vdW-DF2 gives HfCl₄ on the bare rhenium (0001) surface (intact molecule, surface coverage 0.95 nm^-2) a shortest bond from adsorbate Hf to surface Re of 2.84 angstrom.